amorphous In-Zn mixed oxide with a molar In-to-Zn ratio of 1:5, H atom (neighbours Zn at 1.74 Å (which has 4 O), Zn at 2.23 Å (4 O); nearest O at 2.25 and 2.30 Å) with the most spin in its sphere at interstitial H (charge 0; as H on metal; nearest metals Zn at 1.7 Å, Zn at 2.2 Å, Zn at 2.6 Å, In at 2.6 Å and Zn at 2.6 Å)
functional: HSE06 on r²SCAN geometries
remark: a learned potential made the glass; this form is never the stable one in HSE06
isotropic ¹H hyperfine coupling: 991 MHz
principal ¹H hyperfine value (smallest in size): 990 MHz
principal ¹H hyperfine value (middle in size): 991 MHz
principal ¹H hyperfine value (largest in size): 993 MHz

clean Si(111)-2×2 with adatoms, neutral Al atom on Si's site, 1.54 nm² cell
functional: RPBE//r²SCAN+rVV10
remark: r2SCAN+rVV10 missed its lab check; the reference has a trapped carrier, so it depends on that one's depth
segregation energy from the sixth atomic layer to an adatom's place (negative if favourable): -1.12 eV
segregation energy from the sixth atomic layer to the top atomic layer (a site that bears an adatom) (negative if favourable): -0.71 eV
segregation energy from the sixth atomic layer to the top atomic layer (a threefold site) (negative if favourable): -0.53 eV
segregation energy from the sixth atomic layer to the second atomic layer (negative if favourable): -0.46 eV
segregation energy from the sixth atomic layer to the third atomic layer (negative if favourable): -0.31 eV

bare Cu(111) surface, reaction EtOH → OEt* + H* (by O-H scission; EtOH = ethanol), 0.88 nm² periodic slab model
functional: rev-vdW-DF2//r²SCAN+rVV10
remark: not checked against measurements
reaction energy (from the separated reactants to the adsorbed products, with the surface annealed): -0.47 eV

H-terminated Si$_{0.75}$Ge$_{0.25}$(001)-(2×1), pseudomorphically strained to Si (−1.0%), reaction H* + H* → H2(g) (recombinative desorption) at the two atoms of one dimer (Ge-H and Ge-H), 2.36 nm² simulation cell
functional: r²SCAN+rVV10
remark: one random arrangement of the alloy
H-H distance at the transition state (a bond that the reaction forms): 1.04 Å
Ge-H distance at the transition state (a bond that the reaction breaks, shorter of two): 1.72 Å
Ge-H distance at the transition state (a bond that the reaction breaks, longer of two): 2.02 Å
lower bound on the transition state's imaginary frequency: 1149 cm-1

gaseous GeF(OH), name: fluoro(hydroxo)germanium
functional: binary-encounter-Bethe (BEB) theory on Hartree-Fock orbitals with an ωB97M-V threshold
remark: not checked against measurements
total electron-impact ionization cross section at 100 eV: 5.49 Å²
total electron-impact ionization cross section at 200 eV: 4.66 Å²
total electron-impact ionization cross section at 500 eV: 2.90 Å²
total electron-impact ionization cross section at 1000 eV: 1.80 Å²

amorphous oxide with a metal composition of In:Ga:Zn = 1:3:2, In atom (bonded to 5 O; 3.91 Å from the defect) at interstitial H (charge -1; as a hydroxyl; nearest metals Ga at 2.4 Å, Zn at 2.5 Å, In at 3.1 Å, Ga at 3.4 Å and Zn at 3.7 Å)
functional: r2SCAN
remark: not checked against measurements; a learned potential made the glass; it may ionize in a larger cell; metals trap two of the electrons, and in HSE06 such forms are almost never as stable as charge +1; without the cell's charged background, about 0.2 eV higher per unit of positive charge; with the core hole its sign may differ
initial-state In 1s binding-energy shift (relative to its element's mean in the defect-free film): -0.21 eV
initial-state In 1s binding-energy shift (relative to the same atom without the defect): 0.11 eV

AlMe2Cl adsorbed on fluorinated wurtzite ZnO(0001), with 5.6 bridging F per nm², coverage 0.92 per nm², intact
functional: rev-vdW-DF2//r²SCAN+rVV10
remark: not checked against measurements; the slab has an unscreened polarization field; counts from the monomer, though the vapour can be largely dimers; at best metastable, as a reacted form is lower in r2SCAN+rVV10; a bond of the surface opens
adsorption energy (negative if bound): -2.19 eV

gaseous Zr(OMe), name: methoxozirconium
functional: ωB97M-V//ωB97X-D3(BJ)
Zr 4d share of the extra electron's orbital in the relaxed anion: 96 %
root-mean-square radius of the extra electron's orbital in the relaxed anion: 1.5 Å

electron-impact cracking of RuF4 gas to RuF3⁺ + F + 2e⁻
functional: ωB97M-V//ωB97X-D3(BJ)
remark: not checked against measurements; a ground state's spin is unsure
thermochemical threshold energy at 0 K: 13.99 eV

Mo(CO)5···SiH3NHSiH3 precursor complex en route to MoH(N(SiH3)2)(CO)5 in the gas phase, singlet; second reactant: a molecular model of an imide bridge; surface modeled: silicon nitride
functional: ωB97M-V//ωB97X-D3(BJ)
remark: not checked against measurements
enthalpy at 298 K relative to the separated reactants: -94.9 kJ/mol

ZnO (hexagonal, P63mc) with 6.25% Se occupancy on the O site (2.6×10²¹ cm⁻³), without spin-orbit coupling, periodic arrangement of neutral dopant atoms, undoped bulk r2SCAN cell dimensions
functional: TASK on r²SCAN geometries
remark: not checked against measurements
calculated band gap of the undoped host: 2.068 eV
calculated gap between the doped cell's filled and empty bands (at the sampled k-points): 1.575 eV

Hf(NH$_{2}$) + Cl⁺ dissociation channel of isolated HfCl(NH$_{2}$)⁺
functional: ωB97M-V//ωB97X-D3(BJ)
remark: not checked against measurements
dissociation energy at 0 K: 11.21 eV